At the HSE06 at r2SCAN's lattice level, a Mg(Zr) center in monoclinic ZrO2 (No. 14) (charge -2, C1 symmetry) shows a mean separation of the defect's magnesium atom from 2 neighbouring oxygen atoms of 2.064 Å.